Computed values

Calculations on a free-standing (100) slab of tetragonal (P42/nmc) Hf₀.₅Zr₀.₅O₂ with 8 cation layers (Miller indices referred to a 3.6 × 3.6 × 5.2 Å cell, alternating Hf and Zr planes, 1 O adsorbed as peroxide per 37 Å² cell on each surface) with r²SCAN on r²SCAN+rVV10 geometries (remark: not checked against measurements) yield a parent bulk phase energy with the monoclinic (P21/c) bulk set to zero of 113.7 meV per cation. Calculations on the reaction 2 Cu(s) + H2O2(g) → Cu2O(s) + H2O(g) with RPBE//rev-vdW-DF2 (remark: not checked against measurements) yield a ΔE_rxn (electronic) of -2.12 eV, a Gibbs free energy change at 200 °C for gaseous reactants and products each at 1 bar of -2.12 eV, a Gibbs free energy change at 300 °C for gaseous reactants and products each at 1 bar of -2.11 eV and a Gibbs free energy change at 400 °C for gaseous reactants and products each at 1 bar of -2.10 eV. With r2SCAN, we obtain for an O atom (bonded to 2 Ga and 1 Zn at 1.80 to 1.95 Å) in amorphous GaZnO_x (Ga/Zn = 2/1) (pristine, quenched model 4) (remark: such values missed their lab check; a learned potential made the glass) a ¹⁷O quadrupole coupling constant (C_Q) of 5.69 MHz and a quadrupole asymmetry parameter η of 0.45. Calculations on the etch step *HfBr3 + HBr(g) → *HfBr3-Br + H (on 1 O), where Br is shared with Hf and Hf (HBr splitting its H-Br bond; once the site has reacted with 3 HBr) on bare amorphous HfO2 (1.19 nm² cell) with RPBE//r²SCAN+rVV10 (remark: not checked against measurements; a higher saddle may lie on the way; a lower path may exist; a surface atom is also pulled from its site; one patch of a glass that a learned potential made; other bonds change too; the product isn't quite the equation's; the saddle covers only a later part of the step; the saddle covers only part of the step; the saddle may be that of another motion) yield an E_a,rev of 0.24 eV. Calculations on the point defect W_{Al} in sapphire (Al₂O₃) (overall spin moment 3 μB when the defect charge is 0, 2 μB when it is -1) with HISS + one-dimensional multiphonon theory with HSE06 coupling (remark: a lower electronic state was found; a lower state was found; other routes probably dominate; such values missed their lab check badly, and real capture can be far faster) yield a direct MPE electron capture cross section at 300 K (initial charge 0) of 1.8e-17 cm². With r2SCAN, we obtain for an O atom (bonded to 1 In and 2 Ga; 3.31 Å from the defect) at an O vacancy (charge 0; the missing O was bonded to 3 Ga; nearest metals Ga at 1.4 Å, Ga at 1.7 Å, Ga at 2.4 Å, Ga at 3.5 Å and In at 3.6 Å) in amorphous phase of In-Ga-Zn-O with 1:4:1 cation stoichiometry (remark: not checked against measurements; a learned potential made the glass; with the core hole its sign may differ) an O 1s XPS binding energy shift (initial-state approximation) referenced to the mean of all O sites in the defect-free film of -0.16 eV and an O 1s binding energy shift without final-state effects, relative to the same atom in the absence of the defect of 0.19 eV. With ωB97M-V//ωB97X-D3(BJ), we obtain for the gas-phase oxygen transfer Ru(CH2CHCHCH2)(CO)2 + N2O → RuO(CH2CHCHCH2)(CO)2 + N2 an Eckart transmission coefficient for the highest-energy transition state at 100 °C of 1.6, an Eckart transmission coefficient for the highest-energy transition state at 200 °C of 1.3, an Eckart transmission coefficient for the highest-energy transition state at 300 °C of 1.2 and an Eckart transmission coefficient for the highest-energy transition state at 400 °C of 1.2. Calculations on the reaction SiClN(C(CH₃)(NCH(CH₃)₂))(CH(CH₃)₂)* → iPr-amd* + SiCl* on Ni/Si-terminated NiSi(010) (axes b < a < c) (iPr-amd: N,N'-diisopropylacetamidinate) with r²SCAN+rVV10//rev-vdW-DF2 (remark: not checked against measurements) yield a reaction energy E_rxn, non-interacting separate adsorbates of -0.79 eV. With r²SCAN with a full core hole, we obtain for an O atom (neighbours Ga at 1.90 Å (which has 4 O), Zn at 2.03 Å (4 O), Zn at 2.14 Å (4 O), In at 2.17 Å (4 O)) in amorphous phase of In-Ga-Zn-O with 1:1:4 cation stoichiometry (quenched structure 6, no defects, broadening of 1 eV, energy axis shifted so the ZnO peak matches experiment) (remark: not checked against measurements; a learned potential made the glass) an O K-edge absorption intensity at the top of peak 1 of 3 (as a cross section) of 1.31 Mb, an O K-edge XANES peak height (absolute cross section, 2nd of 3 peaks) of 0.89 Mb and an O K-edge XANES peak cross-section (peak 3 of 3) of 0.41 Mb. With RPBE//rev-vdW-DF2, we obtain for the elementary step Ir(CH₂CHCH₂)₃* → Ir(CH₂CHCH₂)₂* + CH₂CHCH₂* on Ir(111) in the presence of 1.9 preadsorbed CH₂CHCH₂ per nm² (in-plane cell area 1.61 nm²) (remark: the reactant is unbound in this method, so this means little) a reaction barrier measured from the adsorbed reactant of 0.12 eV. Calculations on vacancy-compensated Li-doped Pca2₁ Hf₀.₅Zr₀.₅O₂, Li on 6.25% of cation sites and vacancies on 4.69% of O sites (fully relaxed Hf₁₅Zr₁₅Li₂O₆₁ supercell, one special quasi-random structure) with HSE06 (remark: not checked against measurements; the polar phase is strongly distorted) yield a mean optical dielectric constant of 4.37. Calculations on the band of the Si-O stretch of O bonded to Hf and Si (mixed with the symmetric Hf-O stretch of O bonded to Hf and Si; the higher in wavenumber of 2 such; one mode per cell) at the reacting site after the step O-H* + O-HfBr3* → (O)2HfBr2* + HBr (earlier: HfBr4 binds at O-H and loses Br as HBr) on a-SiO₂ (4.1 OH/nm²) (in-plane cell area of 1.5 nm²) with PBEsol (remark: such values missed their lab check in r2SCAN+rVV10; one small patch, and a learned potential made the glass; the product may have lower forms) yield a band position (harmonic approximation) of 1057 cm⁻¹. With r2SCAN, we obtain for the Bi_{Si}-Cᵢ associate in diamond cubic Si (Fd3̄m, #227) (total spin moment of 0 μB in the +1 charge state and 1 μB in the 0 charge state, with a metastable structure in the 0 charge state) a mass-weighted lattice relaxation ΔQ between the +1 and 0 charge states of 1.59 amu^½ Å and a maximum displacement of any atom between the q = +1 and q = 0 geometries of 0.25 Å. With HSE06 (partly with r²SCAN force constants) + T-matrix and Boltzmann transport, we obtain for the point defect Auᵢ in zinc-blende InP (F4̄3m, #216) (defects of charge +1 at 1×10²⁰ cm⁻³, 300 K, single-mode relaxation time approximation, no scattering by free electrons or holes) (remark: the same calculation in r2SCAN missed its lab check on dopants that give free carriers; the defect's scattering is probably a little low; rough, as an atom is too loosely held to be harmonic) a phonon frequency at 50% thermal conductivity accumulation of 0.77 THz and a phonon mean free path at 50% cumulative thermal conductivity of 360 nm. Calculations on an O vacancy with added 2 H near the interface of orthorhombic Hf0.5Zr0.5O2(100) on amorphous SiO2 (5.9 Å into the orthorhombic Hf0.5Zr0.5O2 from interface 1) with r2SCAN (remark: one site in one model; not checked against measurements) yield a passivation energy gain relative to 2 free H atoms (positive = bound), for charge +2 both with and without the added atoms of 5.01 eV, a passivation energy gain relative to 2 free H atoms (positive = bound), for charge +1 both with and without the added atoms of 4.05 eV, a passivation energy gain relative to 2 free H atoms (positive = bound), for charge 0 both with and without the added atoms of 5.97 eV, a passivation energy gain relative to 2 free H atoms (positive = bound), for charge -1 both with and without the added atoms of 6.10 eV, a binding energy (positive if bound) relative to 2 free H atoms (Fermi level at mid-gap of orthorhombic Hf0.5Zr0.5O2) of 5.01 eV and a binding energy (positive if bound) relative to 2 free H atoms (Fermi level at the CBM of orthorhombic Hf0.5Zr0.5O2) of 5.99 eV. Calculations on one He atom in amorphous GeSe₂ network (bottleneck geometry for a single cell: centre to nearest atom of the empty glass 2.31 Å, shortest guest–glass separation He···Se 2.67 Å) with transition-state theory on r²SCAN+rVV10 (remark: not checked against measurements; a learned potential made the glass; uncertain by an order of magnitude or more; a real film may be far more permeable) yield a log₁₀ gas permeability in mol·m/(m²·s·Pa), that cell, dilute limit, 25 °C of -20.4, a log₁₀ gas permeability in mol·m/(m²·s·Pa), that cell, dilute limit, 200 °C of -17.7 and a log₁₀ gas permeability in mol·m/(m²·s·Pa), that cell, dilute limit, 400 °C of -16.3.